First-principles data

r²SCAN run on copper diphosphide (space group P2₁/c) finished: net magnetic moment μ = 0.0 μB/atom
HSE run on CuBe2GaSe4 (space group I-4) finished: net magnetic moment μ = 0.0 μB/atom
r²SCAN run on La₂NI (space group P6₃/mmc) finished: net magnetic moment μ = 0.0 μB/atom
r²SCAN run on Ca₆HfO₈ (space group Fm-3m) finished: net magnetic moment μ = 0.0 μB/atom